Computed values

Rb2PtC2 (P-3m1), (11-20) surface, 5.5 Å film; PBE; electron affinity 0.67 eV